Simulation summary

compound, case, method, remark, "solution energy per aluminum atom, corundum and HF in, monoclinic HfO₂ and H₂O out [eV per Al]", doping-induced change in the vacuum level difference (dopant-side surface minus opposite surface) [eV]
Pca2_1 HfO₂ (100) slab in vacuum (6 cation layers), "polar axis c, 1×2 cell, bare, doped with 1 Al for Hf and 1 F for O per 51 Å² cell, dopants in the outermost cation layer", r²SCAN on r²SCAN+rVV10 geometries, not checked against measurements, -1.636, 0.77